At the r2SCAN+rVV10 level, a Pca2_1 Hf0.5Zr0.5O2(001) ferroelectric capacitor with Si-terminated CoSi2(001) electrodes under short-circuit boundary conditions (10 cation planes thick, ordered alloy, fluorite-type CoSi2 strained to fit the film, abrupt single-domain model, polarization counted from cubic fluorite, planes counted from the interface that the polarization points away from) (remark: not checked against measurements; the electrode is strained by up to 5.1%) shows an out-of-plane polar offset Δz(cation–anion) at cation plane 8 of 0.30 Å and an out-of-plane polar offset Δz(cation–anion) at cation plane 9 of 0.28 Å.
According to r2SCAN+rVV10, (001)-oriented polar orthorhombic Hf0.5Zr0.5O2 (space group Pca2_1) between short-circuited (110)-oriented molybdenum electrodes (8 cation planes thick, ordered alloy, bcc Mo strained to fit the film, abrupt single-domain model, polarization counted from cubic fluorite, with Ta in place of all the outermost cations and 1/2 O added for each outermost cation at its top interface, polarized toward the top interface, planes counted from the interface that the polarization points away from) (remark: not checked against measurements) has an out-of-plane polar offset Δz(cation–anion) at cation plane 8 of 0.43 Å.
According to r2SCAN+rVV10, a shorted MIM capacitor with a wurtzite Al0.67Sc0.33N(0001) dielectric and Al(111) electrodes (8 cation planes thick, ordered alloy with zigzag chains of the rarer cation, fcc Al strained to fit the film, abrupt single-domain model, with 1/3 N removed and 1/3 O added for each outermost cation at its top interface, polarized away from the top interface, planes counted from the interface that the polarization points away from) (remark: not checked against measurements) has an out-of-plane polar offset Δz(cation–anion) at cation plane 8 of 0.55 Å.